clean (100) surface of TiN, reaction WF6 → WF5* + F* at a full inhibitor layer of acetic acid (bound by AcOH → C2H3O2* + ½ H2; 5.6 per nm²), 1.78 nm² cell, gas at 10 Pa by transition-state theory on r²SCAN+rVV10 (remark: not checked against measurements; from a constrained structure, not a true saddle; other bonds change too; the inhibitors move aside, over an unknown barrier; with estimated vibrations) → lg(k_rev/s⁻¹), T = 400 °C 8.5
bare C54-TiSi2(001), reaction Ru(acac)2(CO)2 → Ru(acac)(CO)2* + acac* (with further changes of bonds; Ru(acac)2(CO)2 = bis(acetylacetonato)dicarbonylruthenium), 1.57 nm² cell, gas at 10 Pa by transition-state theory on rev-vdW-DF2//r²SCAN+rVV10 (remark: this method missed its lab check on sticking probabilities; a higher saddle may lie on the way; a lower, reacted state exists; crowded by its periodic images; its electronic state is in doubt; other bonds change too; the slab has a lower form) → lg(k_rev/s⁻¹), T = 250 °C 3.8
non-crystalline HfO2 with 6.7 surface OH groups per square nanometer, reaction O-H* + Ru(tmm)(CO)3 → O-Ru(CO)3(tmm·H)* (Ru(tmm)(CO)3 = tricarbonyl(trimethylenemethane)ruthenium) at a full inhibitor layer of trimethoxy(propyl)silane (bound by Si(nPr)(OMe)3 + H* → SiC5H13O2* + CH4O; 2.5 per nm²), less one molecule per cell,, 1.19 nm² cell, gas at 10 Pa by transition-state theory on HSE06-D3(BJ)//r²SCAN+rVV10 (remark: not checked against measurements; one patch of a glass that a learned potential made; other bonds change too; with estimated vibrations) → lg(k_rev/s⁻¹), T = 250 °C -4.1
clean (111) facet of Cu, reaction RuO4 → RuO3* + O* at a full inhibitor layer of methanethiol (bound by MeSH → CH3S* + ½ H2; 6.1 per nm²), 1.48 nm² cell, gas at 10 Pa by transition-state theory on rev-vdW-DF2//r²SCAN+rVV10 (remark: not checked against measurements; with estimated vibrations) → lg(k_rev/s⁻¹), T = 250 °C 5.8, log10 of the reactive sticking probability at 250 °C -5.4
non-crystalline Al2O3 with 7.2 surface OH groups per square nanometer, reaction O-H* + Mo(PhEt)2 → O-Mo(PhEt)(PhEt·H)* (Mo(PhEt)2 = bis(ethylbenzene)molybdenum) at a full inhibitor layer of bis(dimethylamino)dimethylsilane (bound by SiMe2(NMe2)2 + H* → SiC4H12N* + C2H7N; 1.8 per nm²), less one molecule per cell,, 1.11 nm² cell, gas at 10 Pa by transition-state theory on r²SCAN+rVV10 (remark: not checked against measurements; an unconfirmed saddle; one patch of a glass that a learned potential made; the slab has a lower form; with estimated vibrations) → lg(k_rev/s⁻¹), T = 250 °C 9.7
SiOCH model surface of methylated a-SiO2 (2.8 Si-CH3/nm², 1.4 OH/nm²), reaction [C5H9N2]* + RuO4 → [C5H9N2]O2RuO2* at a full inhibitor layer of 1,3-dimethylimidazol-2-ylidene (bound by IMe + H* → C5H9N2*; 0.7 per nm²), 1.45 nm² cell, gas at 10 Pa by transition-state theory on HSE06-D3(BJ)//r²SCAN+rVV10 (remark: not checked against measurements; a product has no bond to the surface, and might desorb; an unconfirmed saddle; one patch of a glass that a learned potential made; the slab may have a lower form; with estimated vibrations) → lg(k_rev/s⁻¹), T = 250 °C -5.6
OH-terminated disordered RuO2 layer on Ru(0001) at 3.8 OH/nm², modelling native ruthenium oxide, reaction O-H* + WF6 → O-WF5* + HF, 1.57 nm² cell, gas at 10 Pa by transition-state theory on optB88-vdW//r²SCAN+rVV10 (remark: r2SCAN+rVV10 missed its lab check on sticking probabilities; a lower path may exist; its electronic state is in doubt; one patch of a glass that a learned potential made; other bonds change too; with estimated vibrations) → lg(k_rev/s⁻¹), T = 250 °C 11.8
bare W(110), reaction [C4H3N]H* + MoCl5 → [C4H3N]MoCl4* + HCl at a full inhibitor layer of pyrrole (bound by pyrrole → C4H4N* + ½ H2; 4.7 per nm²), 1.48 nm² cell, gas at 10 Pa by transition-state theory on r²SCAN+rVV10 (remark: not checked against measurements; each molecule is taken to wait as the bound ion; from a constrained structure, not a true saddle; with estimated vibrations) → lg(k_rev/s⁻¹), T = 400 °C 10.3, log10 of the reactive sticking probability at 400 °C 0.0
clean (110) facet of Mo, reaction MoOCl4 → MoCl4* + O* at a full inhibitor layer of butanethiol (bound by BuSH → C4H9S* + ½ H2; 5.9 per nm²), 1.54 nm² cell, gas at 10 Pa by transition-state theory on optB88-vdW//r²SCAN+rVV10 (remark: not checked against measurements; each molecule is taken to wait as the bound ion; from a constrained structure, not a true saddle; the inhibitors move aside, over an unknown barrier; the top may be a constrained point on the way into the layer; with estimated vibrations) → lg(k_rev/s⁻¹), T = 400 °C 4.5
OH-covered wurtzite CoO(0001) (5.7 bridging OH/nm²) as a model for the native oxide on Co, reaction O-H* + HfCp(OMe)3 → O-Hf(C5H5)(OMe)2* + MeOH (HfCp(OMe)3 = (cyclopentadienyl)trimethoxohafnium), 1.40 nm² cell, gas at 10 Pa by transition-state theory on HSE06-D3(BJ)//r²SCAN+rVV10 (remark: r2SCAN+rVV10 missed its lab check on sticking probabilities) → lg(k_rev/s⁻¹), T = 250 °C 12.7, log10 of the reactive sticking probability at 250 °C 0.0
hydroxylated m-ZrO2(-111) with 4.5 bridging OH/nm², reaction O-H* + HfCpCl3 → O-HfCl3* + CpH (HfCpCl3 = trichloro(cyclopentadienyl)hafnium), 1.33 nm² cell, gas at 10 Pa by transition-state theory on HSE06-D3(BJ)//r²SCAN+rVV10 (remark: r2SCAN+rVV10 missed its lab check on sticking probabilities; a higher saddle may lie on the way) → lg(k_rev/s⁻¹), T = 250 °C 9.3, log10 of the reactive sticking probability at 250 °C 0.0
amorphous Si3N4 with 4.3 NH2 and 4.3 NH per nm², reaction C5H9O2* + H2 → tBuCOOH + H* at a full inhibitor layer of pivalic acid (bound by tBuCOOH + NH2* → C5H9O2* + NH3; 3.4 per nm²), 1.16 nm² cell, gas at 10 Pa by transition-state theory on r²SCAN+rVV10 (remark: this method missed its lab check on layers' densities and losses; a higher saddle may lie on the way; its edge-sharing tetrahedra may be unusually reactive; one patch of a glass that a learned potential made; the slab has a lower form) → lg(k_rev/s⁻¹), T = 250 °C -3.3, log10 of the reactive sticking probability at 250 °C -21.5